LDA run on BiO₄Sc [Cmmm, orthorhombic] finished: calculated band gap = 0.24 eV
GGA-PBEsol run on Ag₂BiBr₆Na [R3, rhombohedral], zinc substitutional on sodium (Zn_Na), on 1 of 4 sublattice sites finished: substitution energy = 2.89 eV
HSE06@PBE run on cadmium selenide, thin (10-10)-oriented layer, around 11 angstroms thick, outermost selenium swapped out for sulfur finished: calculated smallest direct gap = 2.064 eV
r²SCAN run on Zn2Mo3O8 [P63mc], Pb substituting for Zn (6-fold site), 1 in 4 (remark: doubtful: this method may have relaxed the cell to another structure than the given one) finished: substitution energy = 0.74 eV
PET-OMAD-S (machine-learned potential) run on Sc4GeTe4 [C2/m], Bi substituting for Te (4-fold site), 1 in 24 finished: substitution energy = 1.87 eV
GGA-PBEsol run on Ru₂Si₂Zr (100) surface [I4/mmm, tetragonal], 6.1 Å thick layer finished: work function = 4.67 eV
rVV10 run on Ti2CF2 [P-3m1], neutral C vacancy, 35-atom cell finished: density of states within about 0.4 eV of the Fermi level = 0.471 states/eV per atom
GGA-PBEsol run on AgScO2 [C2/m] finished: volume = 13.6 Å³/atom
HISS run on CdSe₅Sn₄ (110) surface [I4/m, tetragonal], 13.2 Å thick layer finished: calculated smallest direct gap = 1.281 eV
GGA-PBEsol run on holmium orthovanadate (001) surface [I4₁/a, tetragonal], 11.1 Å thick layer finished: net moment = 0.67 μB/atom
GGA-PBEsol run on ordered Hg₀.₄Zn₀.₆S (100) surface [Imm2, orthorhombic], 3.9 Å thick layer finished: electron affinity = 3.91 eV
LDA (VWN) run on Al₅NiPt₃ [P3m1, trigonal] finished: density of states within about 0.4 eV of the Fermi level = 0.527 states/eV per atom
WC run on B₁₂C₂LiNa [Pm, monoclinic] (remark: doubtful: it includes the strain energy of another functional's geometry) finished: energy of mixing from LiB6C and NaB6C in the Amm2 structure = 0.373 meV/atom
MACE-MPA-0 (machine-learned potential) run on cesium silver bismuth chloride double perovskite [Fm-3m, cubic], lead substitutional on silver (Pb_Ag), on 1 of 4 sublattice sites finished: substitution energy = -0.94 eV
HSE run on LaHS2 [P21/m], (010) surface, 13.2 Å film finished: calculated smallest direct gap = 3.765 eV
GGA-PBEsol run on Ag₂In₂O₃S [Pm, monoclinic] (remark: doubtful: the cell's symmetry or starting geometry may have kept it from a lower structure) finished: calculated band gap = 0.00 eV
HSE run on Ge₂MoSi₄W₂ (110) surface [I4mm, tetragonal], 9.1 Å thick layer (remark: doubtful: it includes the strain energy of another functional's geometry) finished: surface energy = 2.37 J/m2
r²SCAN run on Fe₄Ni₇Pt₃ [P4/mmm, tetragonal], manganese substitutional on nickel (Mn_Ni) (site 1 of 4), 7.14% Mn-doped finished: density of states within about 0.4 eV of the Fermi level = 0.808 states/eV per atom, spin polarisation near the Fermi level = -54.46 %, net spin moment of the cell = 38.74 μB, largest spin moment on one atom = 3.776 μB
PBEsol+DMFT run on Ag₂Ba₂CoO₂Se₂ [I4/mmm, tetragonal] finished: largest lasting moment of a d shell in the paramagnet = 2.887 μB, largest instantaneous moment of a d shell = 2.916 μB
r2SCAN0 run on Ga8P3As5 [R3m], neutral O interstitial, 48-atom cell finished: calculated widest gap near the Fermi level = 2.512 eV, calculated gap between filled and empty levels = 2.512 eV
PET-MAD-S 1.6 (machine-learned potential) run on ordered Cd₀.₄Zn₀.₆Se (11-20) surface [R3m, rhombohedral], 6.1 Å thick layer finished: surface energy = 0.41 J/m2
vdW-DF2 run on C₄HfNbTa₂ [Pmm2, orthorhombic] finished: density of states within about 0.4 eV of the Fermi level = 0.321 states/eV per atom
r2SCAN-L run on PtSi₃Y₂ [P6/mmm, hexagonal], arsenic substitutional on silicon (As_Si), on 1 of 12 sublattice sites finished: density of states within about 0.4 eV of the Fermi level = 0.321 states/eV per atom
GGA-PBEsol run on FeIrRuSi (110) surface [F-43m, cubic], 4.2 Å thick layer finished: net moment = 0.96 μB/atom